Calculations on Rb$_2$MoOCl$_5$ (space group I4mm) ((110) biaxial strain, ε = +1%) with DD-r²SCANH yield a magnetic moment per atom of 0.11 μB/atom. With LDA, we obtain for NiAu (space group Pm-3m) (lattice parameters set to PdAu values) a density of states within about 0.2 eV of the Fermi energy of 1.522 states/eV per atom, an average v$_F$ of 2.107 10⁵ m/s, an electron spin polarization in an energy window around E$_F$ of -61.65 % and a maximum local spin moment of 0.335 μ_B. Calculations on Ca$_3$Ag$_2$Al (space group P4/mmm) with LDA yield a volume of 23.2 Å³/atom. Calculations on TaMnPtRh (space group I-4m2) with r²SCAN yield a formation enthalpy of -0.63 eV/atom. With r²SCAN, we obtain for NbCoGe (space group Pnma) (lattice parameters set to MnCoGe values) a computed VBM–CBM gap of 0.00 eV. Calculations on Hf$_4$AuHgC$_2$ (space group P-6m2) with HSE06 yield a computed VBM–CBM gap of 0.00 eV. Calculations on Co$_2$Pd$_2$Pt$_3$ (space group Imm2) with PBEsol+DMFT yield a largest local d moment surviving at long times in the paramagnet of 1.691 μ_B, a highest instantaneous on-site magnetic moment of the d electrons of 1.938 μ_B and a quasiparticle mass renormalization of 3.378. Calculations on MnRh (space group Pm-3m) with PBEsol yield a bulk elastic modulus of 206 GPa. Calculations on Hf$_2$FeSi (space group Pmmn) with MACE-MPA-0 (machine-learned potential) (remark: without LO-TO splitting) yield a top zone-centre optical mode of 352 cm-1. Calculations on famatinite-type Cu$_3$AsSe$_4$ with r²SCAN yield a density of states within about 0.2 eV of the Fermi energy of 0.256 states/eV per atom. With r²SCAN, we obtain for Ir$_2$Rh$_3$Ag (space group P3m1) ([0001] axis strained uniaxially by -0.75%) a mean ε$_{trans}$ of 0.217 %. Calculations on PbGe$_3$ (space group P3m1) with LDA (remark: doubtful: it includes the strain energy of another functional's geometry) yield a formation enthalpy of 0.17 eV/atom.